{"compound": "FeSi-type SnRh", "method": "r2SCAN meta-GGA", "density of states within about 0.4 eV of the Fermi energy [states/eV per atom]": 0.354}
{"compound": "intermetallic Ca6Ni3Pd2Rh", "space_group": "Immm", "method": "HSE06 hybrid DFT", "density of states within about 0.4 eV of the Fermi energy [states/eV per atom]": 0.371, "highest zone-center phonon frequency of the computed cell [cm⁻¹]": 230.9, "E_mix (ref. Ca2NiPd and Ca2NiRh, both Fm-3m) [meV/atom]": 4.242}
{"compound": "strontium platinum zinc silicide SrPtZnSi2", "space_group": "F222", "method": "GGA-PBEsol", "density of states within about 0.4 eV of the Fermi energy [states/eV per atom]": 0.350, "highest zone-center phonon frequency of the computed cell [cm⁻¹]": 369.2}
{"compound": "intermetallic Sc2MoAl3", "space_group": "R-3m", "method": "r²SCAN-L", "density of states within about 0.4 eV of the Fermi energy [states/eV per atom]": 0.719}
{"compound": "HfZrTa2Se8", "space_group": "C2/m", "method": "r²SCAN+D3(BJ)", "density of states within about 0.4 eV of the Fermi energy [states/eV per atom]": 0.351, "highest zone-center phonon frequency of the computed cell [cm⁻¹]": 271.0, "E_mix (ref. HfTaSe4 and ZrTaSe4, both P-3m1) [meV/atom]": 0.181}
{"compound": "ordered Zn0.75Cd0.25S", "space_group": "Pm-3m", "method": "r²SCAN+D4", "density of states within about 0.4 eV of the Fermi energy [states/eV per atom]": 0.127}
{"compound": "niobium nickel aluminum germanide Nb2Ni4Al3Ge3", "space_group": "I4/mmm", "system": "P = 20 GPa", "method": "HISS", "density of states within about 0.4 eV of the Fermi energy [states/eV per atom]": 0.180}
{"compound": "BaFe2PAs", "space_group": "Fmm2", "method": "HISS+SOC", "density of states within about 0.4 eV of the Fermi energy [states/eV per atom]": 0.241}